formula, symmetry, system, functional, remark, result
Ag2ZnSi2, C2/m, -, RPA@r2SCAN, -, heat of formation 0.33 eV per atom
Sc2TiAs3, P-3m1, -, TM, doubtful: it includes the strain energy of another functional's geometry, heat of formation -1.26 eV per atom
tetragonal Ir4Mn5, #139, at 12 GPa, DFT-PBEsol, not the ground state, net spin moment 0.13 Bohr magnetons per atom
hexagonal TiC, #194, -, DFT-HSE06, -, N(E) within ~0.2 eV of E_F 0.166 states/eV per atom; mean magnitude of the group velocity on the Fermi surface 6.248 10⁵ m/s
triclinic C2H6N10O2, #2, -, PET-OMat-S+D3(BJ) (machine-learned potential), without LO-TO splitting, highest Γ-point phonon frequency 2892 cm-1
tetragonal Ti5Te4, #87, at 0.5 GPa, DFT-r2SCAN, "doubtful: the average over energy may be far from the value at the Fermi level itself, and can even change the other way", N(E) within ~0.2 eV of E_F 0.717 states/eV per atom
monoclinic Co2Cr, #8, at 4 GPa, DFT-r2SCAN, doubtful, net spin moment 0.55 Bohr magnetons per atom
trigonal MoW4TaAs6, #156, -, TPSS, doubtful: it includes the strain energy of another functional's geometry, heat of formation 0.40 eV per atom
tetragonal SnIn2Zr5, #139, -, DFT-r2SCAN, -, lattice parameter along the a axis 4.456 Å; c lattice constant 17.86 Å; volumetric mass density 7.532 g/cm^3; average nearest-neighbor distance ⟨d_NN⟩ 3.149 Å
MoRuIrO6, P3m1, "-3.6% biaxial strain in the (0001) plane, other dimensions held", DFT-PBEsol, -, net spin moment 0.19 Bohr magnetons per atom
orthorhombic Zn3STe2, #44, -, Stillinger-Weber (force field), -, lowest optical phonon frequency at Γ (imaginary shown as negative) 81.00 cm-1
V2Ru, I4/mmm, -, DFT-PBEsol, -, calculated energy gap 0.00 eV
cubic NiInSb, #216, -, OFR2, -, N(E) within ~0.2 eV of E_F 0.358 states/eV per atom; mean magnitude of the group velocity on the Fermi surface 7.245 10⁵ m/s
rhombohedral Ge3Si4C3, #160, +1.5% uniaxial strain along [11-20], PET-OMAD-S (machine-learned potential), -, atomic volume 14.9 Å3/atom
TiZrN2, C2/m, -0.8% uniaxial strain along [010], DFT-r2SCAN, -, atomic volume 10.8 Å3/atom
monoclinic Mg3Zn3Se5Te, #12, -, DFT-PBEsol, -, heat of formation -0.76 eV per atom
monoclinic LuSbO4, #14, on the lattice of LuBiO4, DD-RSH-CAM, -, calculated minimum direct band gap 5.033 eV
monoclinic C9H3Cl2NO2S, #15, at 3 GPa, DFT (LDA), -, m_e* 4.47 m_e
rhombohedral BiCu2TlCl6, #148, -, DFT-PBEsol, doubtful, m_h* (harmonic average over directions) 2.781 m_e
cubic InCu3, #225, -, mBEEF, -, heat of formation 0.00 eV per atom
monoclinic Sb3Al2N3P2, #8, -, PET-OMat-S (machine-learned potential), -, K_0 44 GPa
rhombohedral KHoSe2, #166, -, DFT-HSE06, -, net spin moment 1.00 Bohr magnetons per atom
rhombohedral FeBr3, #148, at 1 GPa, r2SCAN+rVV10, -, net spin moment 0.00 Bohr magnetons per atom
Nb3Ru2Mo2, R-3m, -, DFT-PBEsol, -, lowest optical phonon frequency at Γ (imaginary shown as negative) 128.1 cm-1
monoclinic CaAg2Cl4, #12, -, LAK, -, calculated minimum direct band gap 3.046 eV
CsPbGeO3F, P-6m2, -, LAK, -, m_e* 0.96 m_e
monoclinic CuBSSe, #9, at 12 GPa, DFT-r2SCAN, -, atomic volume 14.1 Å3/atom
hexagonal SiO2, #180, -, DFT (LDA), -, energy relative to the Fd-3m phase -14.84 meV/atom
trigonal BiMgRbCl6, #149, at 3 GPa, DFT-PBEsol, -, atomic volume 27.1 Å3/atom
tetragonal Mn2N, #136, -, DFT-r2SCAN, -, atomic volume 10.6 Å3/atom
trigonal PtFeF6, #163, spins alternating (0001) planes, DFT (LDA), -, N(E) within ~0.4 eV of E_F 0.673 states/eV per atom; largest local spin magnetic moment μ_spin 3.702 μ_B
rhombohedral CoFeBaP2O8, #146, -, DFT-r2SCAN, -, largest local spin magnetic moment μ_spin 3.829 μ_B